formula & symmetry & functional & hole mass (harmonic mean over directions) [m_e] \\
\hline
monoclinic BaMgSr2Te4 & #10 & optB88-vdW & 0.321 \\